Q: What does DFT (PBE) give for a (11-20)-oriented surface of rhombohedral HfNbCN [R3m] (d_slab = 9.5 Å) (remark: doubtful)?
A: The average DOS within approximately ±0.2 eV of the Fermi level is 0.272 states/eV per atom.

Task: estimate the WC result for MnP-type PdSi [Pnma].
Answer: average DOS within approximately ±0.2 eV of the Fermi level 0.287 states/eV per atom

Q: What does DFT (PBEsol) give for the (100) surface of AlSb [Cmcm] (5.5 Å film) (remark: doubtful)?
A: The average DOS within approximately ±0.2 eV of the Fermi level is 0.448 states/eV per atom.

Task: estimate the DFT (PBEsol) result for the (001) surface of In [I-43d] (9.0 Å film) (remark: doubtful).
Answer: average DOS within approximately ±0.2 eV of the Fermi level 0.464 states/eV per atom

Task: estimate the DFT (PBE) result for a (001)-oriented surface of orthorhombic SnGe [Pmma] (H-terminated 18.8 Å slab) (remark: doubtful).
Answer: average DOS within approximately ±0.2 eV of the Fermi level 0.056 states/eV per atom

Task: estimate the DFT (PBE) result for a (100)-oriented surface of monoclinic InSn [C2/m] (d_slab = 10.8 Å).
Answer: average DOS within approximately ±0.2 eV of the Fermi level 0.469 states/eV per atom

Task: estimate the DFT (PBEsol) result for a (0001)-oriented surface of dhcp Al (d_slab = 16.5 Å).
Answer: average DOS within approximately ±0.2 eV of the Fermi level 0.424 states/eV per atom

Task: estimate the DFT (PBEsol) result for a (11-20)-oriented surface of rhombohedral TiHfCN [R-3m] (d_slab = 7.8 Å).
Answer: average DOS within approximately ±0.2 eV of the Fermi level 0.321 states/eV per atom

Task: estimate the DFT (PBEsol) result for orthorhombic IrNiGaBi [Pmn21].
Answer: average DOS within approximately ±0.2 eV of the Fermi level 0.502 states/eV per atom

Q: What does WC give for a (001)-oriented surface of Mo (d_slab = 7.9 Å)?
A: The average DOS within approximately ±0.2 eV of the Fermi level is 1.420 states/eV per atom.

Task: estimate the DFT (PBE) result for the (11-20) surface of ZrNbC2 [R-3m] (9.6 Å film).
Answer: average DOS within approximately ±0.2 eV of the Fermi level 0.368 states/eV per atom

Q: What does DFT (PBEsol) give for the (010) surface of CoNiGeSi [P21/m] (8.1 Å film)?
A: The average DOS within approximately ±0.2 eV of the Fermi level is 0.577 states/eV per atom.

Task: estimate the r2SCAN meta-GGA result for the (100) surface of La2Ni2In [P4/mbm] (3.8 Å film) (remark: doubtful).
Answer: average DOS within approximately ±0.2 eV of the Fermi level 0.656 states/eV per atom

Q: What does DFT (PBE) give for a film, in (100) orientation, of Au3In (~7 Å thick)?
A: The average DOS within approximately ±0.2 eV of the Fermi level is 0.432 states/eV per atom.

Q: What does rev-vdW-DF2 give for tetragonal WGeSi [I4mm]?
A: The average DOS within approximately ±0.2 eV of the Fermi level is 0.187 states/eV per atom and the mean magnitude of the group velocity on the Fermi surface is 4.648 10⁵ m/s.

Task: estimate the DFT (PBE) result for the (100) surface of SrZrAg2Ga2 [Imm2] (4.3 Å film).
Answer: average DOS within approximately ±0.2 eV of the Fermi level 0.968 states/eV per atom